Computed values

## Cl diffusion along the coincidence-site-lattice interface between Mo(110) and Ru(0001), matched at 15:16 surface cells, rotated by 24.7°, Ru strained by 3% and 0.9%
r²SCAN results
remark: this method missed its lab check; an idealized interface
ΔE_seg (reference: most stable solute site in bulk Mo, negative = segregation favored): -1.38 eV

## the gas-phase dissociative ionization e⁻ + Ni(Me-amd)2 → Ni(Me-amd)⁺ + Me-amd + 2 e⁻, Me-amd: N,N'-dimethylacetamidinato
ωB97M-V//ωB97X-D3(BJ) results
remark: not checked against measurements
0 K thermochemical threshold energy: 10.00 eV

## aqueous scission of the Si-Si bond in SiHF-Si by OH⁻ together with N(CH3)4⁺ on the edge of a 10-atom silicon cage terminated with H, a cluster model of Si (100), 3 further explicit waters, etchant at 1 mol/L, its parts already together, associative path
PBE0-D3(BJ)/SMD//B3LYP-D4 results
remark: this method missed its lab check; no saddle was found, so a constrained structure stands in for it
ΔG_TS1 referenced to the separate reactants (Si–O bond making and H transfer, T = 25 °C): 30.1 kJ/mol
free energy of the Si–Si cleavage transition state TS2 at 25 °C relative to the reactants at infinite separation: -12.1 kJ/mol

## Ti(CH3CH(CH3)O)4 + 2 SiH3CH3 → TiSi2 + 4 CH3C(CH3)O + 4 H2 + 2 CH4, with TiSi2 as the solid and all other species gaseous
ωB97M-V with measured sublimation enthalpies and rev-vdW-DF2's formation energy of the solid results
remark: this method missed its lab check
ΔHr at 298 K: 3.66 eV

## O vacancy decorated with 2 H atoms in the interfacial region of Al2O3 on Ge(001), 0.4 Å into the amorphous Al2O3 from interface 1, the upper (001) face of Ge against Al2O3
HSE06 results
remark: one site in one model; one charge is only metastable; the passivant doesn't stay bonded at the defect; this method missed its lab check
thermodynamic transition level ε(0/-1) relative to the Ge valence band maximum: 2.17 eV
thermodynamic transition level ε(0/-2) relative to the Ge valence band maximum: 1.51 eV

## amorphous indium-zinc oxide (1:3 In:Zn), O atom (bonded to 1 In and 3 Zn; 3.17 Å from the defect) at an O vacancy (charge +2; the missing O was bonded to 2 In and 2 Zn; nearest metals In at 2.4 Å, In at 2.5 Å, Zn at 2.5 Å, Zn at 2.9 Å and Zn at 2.9 Å)
r²SCAN results
remark: such values missed their lab check; a learned potential made the glass
¹⁷O C_Q: 2.67 MHz
η (EFG): 0.36

## amorphous Ga-Zn oxide (Ga:Zn = 1:2), Ga atom (bonded to 5 O; 3.68 Å from the defect) at interstitial H (charge +1; as a hydroxyl; nearest metals Zn at 2.3 Å, Zn at 2.5 Å, Ga at 2.6 Å, Zn at 2.8 Å and Ga at 2.9 Å)
LAK on r2SCAN geometries results
remark: such values missed their lab check; a learned potential made the glass; includes a lasting rearrangement of the glass
nuclear quadrupole coupling constant C_Q of ⁷¹Ga: -25.8 MHz

## a single Sb adatom on Rh(111)
r2SCAN+rVV10 results
remark: not checked against measurements; the slab's magnetism may be an artefact
Eb of the adatom relative to the free atom (negative = bound): -4.771 eV